perovskite CaZrO3, (111) film at 0% biaxial strain, space group P21/c / HSE06 on r²SCAN+rVV10 geometries (remark: not checked against measurements) / theoretical band gap: 5.6 eV
rock-salt phase of AlN containing 8.33 at.% Hf (cation basis) and 8.33 at.% C (anion basis), cell and ions relaxed to zero stress, single Al44Hf4C4N44 SQS cell / GGA-PBEsol (remark: the same calculation in HSE06 missed its lab check) / theoretical band gap (counting any defect levels): 2.1 eV
Hf0.5Zr0.5O2 in the orthorhombic Pbcn structure with 6.25% Sc on the cation sublattice and 1.56% charge-compensating vacancies on the O sublattice, cell and ions relaxed to zero stress, single Hf15Zr15Sc2O63 SQS cell / HSE06 on r²SCAN+rVV10 geometries (remark: not checked against measurements) / theoretical band gap (counting any defect levels): 5.3 eV
a 5-layer stack of BN in Ab Bc Ab Bc Ca stacking, sites lettered from the bottom, anions in capitals / HSE06 on r²SCAN+rVV10 geometries (remark: not checked against measurements) / theoretical band gap: 5.6 eV
rutile modification of TiO2, (100) film, 25% of the mismatch with IrO2 accommodated elastically, space group P42/mnm / DD-PBE0 on r²SCAN+rVV10 geometries (remark: not checked against measurements; its symmetry isn't settled) / theoretical band gap: 3.0 eV
polar orthorhombic (Pca21) ZrO2 with Si on 6.25% of the cation sites, with the dopants filling adjacent cation planes in turn, normal to the polar phase's b axis, stress-free, Zr30Si2O64 cell / HSE06 on r²SCAN+rVV10 geometries (remark: not checked against measurements) / theoretical band gap (counting any defect levels): 5.4 eV
wurtzite AlN co-doped with 12.5% Mg and 12.5% Hf on the cation sublattice, with the dopants filling adjacent basal planes one after another, Al36Mg6Hf6N48 periodic cell, no epitaxial constraint, relaxed lattice / HSE (remark: this method missed its lab check) / theoretical band gap (counting any defect levels): 3.4 eV
layered hexagonal AlN, held flat, on a wurtzite-phase (0001) template at +2% epitaxial strain / r²SCAN (remark: the same calculation in HSE06 missed its lab check) / theoretical band gap: 4.2 eV
tetragonal (P42/nmc) ZrO2 with Al on 6.25% of the cation sites, compensating vacancies on 1.56% of the O sites and uncompensated vacancies on 1.56% of the O sites, stress-free, one quasi-random Zr30Al2O62 cell / DFT-LDA (remark: not checked against measurements) / theoretical band gap (counting any defect levels): 1.1 eV
indium-doped wurtzite AlN, 25% of cation sites, column-ordered along the c direction, Al36In12N48 cell relaxed to zero stress, spatially uniform P reversal passing through the layered hexagonal configuration / HSE06 on r²SCAN+rVV10 geometries / theoretical band gap (at the transition state): 2.9 eV
stack of MoSe2, WSe2 and WSe2 (bottom to top) in AbA BcB CbC stacking, registry given bottom first, anions in caps, strained to a shared lattice constant a / HSE06 on r²SCAN+rVV10 geometries (remark: not checked against measurements) / theoretical band gap: 1.5 eV
wz-AlN:Li,Ti with 4.17% Li and 8.33% Ti as percentages of all cation sites, cell and ions relaxed to zero stress, single Al42Ti4Li2N48 SQS cell / r²SCAN+rVV10 (remark: the same calculation in HSE06 missed its lab check) / theoretical band gap (counting any defect levels): 2.4 eV
Pbcn HfO2, lattice-matched to the polar phase's (011) plane under +3% biaxial strain, in its own preferred orientation by energy / HSE06 on r²SCAN+rVV10 geometries (remark: not checked against measurements) / theoretical band gap: 6.3 eV
wurtzite GaN with Mg on 6.25% of the cation sites and compensating vacancies on 2.08% of the N sites, stress-free, one quasi-random Ga45Mg3N47 cell / HSE06 on r²SCAN+rVV10 geometries (remark: this method missed its lab check) / theoretical band gap (counting any defect levels): 1.9 eV
antipolar orthorhombic Pbca HfO2 with 1.56% uncompensated O vacancies on the O sites, in its most stable orientation for a coherent match to the (001) plane of the polar polymorph under +2% biaxial strain, Hf32O63 supercell / r²SCAN (remark: not checked against measurements) / theoretical band gap (counting any defect levels): 2.0 eV
TiO2 (anatase, 8 f.u.) with Ti partially replaced by 2 Ga and 1 Mo, most stable ordering identified (Cm), optimized at zero stress / r²SCAN+rVV10 (remark: not checked against measurements) / theoretical band gap: 2.6 eV